DFT results

monoclinic HfO2 (P21/c), Cu on Hf's site, net spin 1 μB at charge -2 and 0 μB at charge -3; DD-r²SCAN (remark: such barriers missed their lab check, and real ones can be far lower); classical electron-capture energy barrier from the crossing of the configuration-coordinate curves, initial charge -2 0.05 eV; Marcus activation energy for electron capture by the defect in charge state -2 0.05 eV
4H-SiC, interstitial hydrogen atom adjacent to a phosphorus-on-silicon substitution, hexagonal Si site, spin moment 0 μB in charge state +2 and 1 μB in charge state +1, metastable in charge state +2; DD-r²SCAN (remark: one charge is never the lowest (negative U); the pair isn't bound at some charges; one vibration describes it poorly; such barriers missed their lab check, and real ones can be far lower); classical barrier for hole capture at charge state +1 (configuration-coordinate diagram) 0.24 eV
α-quartz SiO<sub>2</sub> (P3<sub>2</sub>21, no. 154), missing oxygen atom adjacent to an arsenic-on-silicon substitution, total spin moment of 1 μB in the +2 charge state and 0 μB in the +1 charge state, with a metastable structure in the +1 charge state; r²SCAN (remark: it has rearranged away from the named sites; an unsure charge correction; such barriers missed their lab check, and real ones can be far lower); classical barrier for hole capture at charge state +1 (configuration-coordinate diagram) 0.17 eV
β-Si<sub>3</sub>N<sub>4</sub>, carbon-on-nitrogen substitution, 3-coordinate N site, mean N–Si bond length 1.73 Å, spin-only moments 1 μB (charge 0) and 0 μB (charge -1), charge -1 in a higher-lying local minimum; r²SCAN (remark: such barriers missed their lab check, and real ones can be far lower); classical electron-capture energy barrier from the crossing of the configuration-coordinate curves, initial charge 0 1.46 eV; Marcus activation energy for electron capture by the defect in charge state 0 1.56 eV; ΔE<sub>b</sub> for h⁺ capture (Marcus), initial charge state -1 0.38 eV
diamond cubic Si (Fd-3m), Sn on Si's site next to interstitial H, net spin 1 μB at charge 0 and 0 μB at charge -1; r²SCAN (remark: one charge is never the lowest (negative U); from an extrapolated curve; such barriers missed their lab check, and real ones can be far lower); classical electron-capture energy barrier from the crossing of the configuration-coordinate curves, initial charge 0 0.28 eV; classical barrier for hole capture at charge state -1 (configuration-coordinate diagram) 0.43 eV
wurtzite GaN (P6<sub>3</sub>mc, no. 186), tantalum-on-gallium substitution, total spin moment of 0 μB in the +2 charge state and 1 μB in the +1 charge state; HSE06 (remark: such barriers missed their lab check, and real ones can be far lower); classical electron-capture energy barrier from the crossing of the configuration-coordinate curves, initial charge +2 0.06 eV; classical barrier for hole capture at charge state +1 (configuration-coordinate diagram) 1.99 eV
InGaZnO4 (P2/m), vacancy of Ga, with its cations ordered, net spin 1 μB at charge 0 and 0 μB at charge -1; HSE06 (remark: one charge is never the lowest (negative U); the same atoms are lower as another defect; the carrier changes its orbital on the way; from an extrapolated curve; such barriers missed their lab check, and real ones can be far lower); classical barrier for hole capture at charge state -1 (configuration-coordinate diagram) 0.03 eV